SnTe5 (P2/m) by r2SCAN+rVV10, calibrated -> tin-119 chemical isomer shift 2.65 mm/s
Sr2Sn (Pnma) by r2SCAN+rVV10, calibrated -> tin-119 chemical isomer shift 1.84 mm/s
BiSbSnZn (R3m, No. 160) by r2SCAN+rVV10, calibrated -> tin-119 chemical isomer shift 2.19 mm/s
Sn5S6 (C2/m), element: Sn by r2SCAN+rVV10, calibrated -> tin-119 chemical isomer shift 3.10 mm/s